{"compound": "Ra3Sb2O8", "space_group": "R-3m", "method": "DFT-r2SCAN", "electronic permittivity by r2SCAN": 3.49}
{"compound": "double perovskite CoO6ReSr2", "method": "DFT-r2SCAN", "net moment [μB/atom]": 0.00}
{"compound": "monoclinic S2Sb", "space_group": "C2/m, #12", "method": "DD-r2SCANH with spin-orbit coupling", "theoretical band gap [eV]": 1.73}
{"compound": "epsilon-Ag2V4O11", "space_group": "C2/m", "method": "HSE06, of the electrons alone, at long wavelengths", "birefringence": 0.195, "refractive index": 2.250}
{"compound": "rhombohedral titanium tungsten carbide (Ti3WC4)", "space_group": "R-3m, #166", "method": "DFT-PBEsol", "bulk modulus [GPa]": 298}
{"compound": "monoclinic FeMn2O12P3", "space_group": "Pm, #6", "method": "r2SCAN+U", "energy of formation [eV/atom]": -2.28}
{"compound": "hcp Fe(0001) surface", "space_group": "P63/mmc, #194", "method": "DFT-r2SCAN", "adsorption energy of O by r2SCAN [eV]": -1.334}
{"compound": "D023 Al3Hf(114) surface", "method": "DFT-r2SCAN", "remark": "on (114), next to Al and Hf", "energy of CH4's fragments side by side in r2SCAN [eV]": -0.22}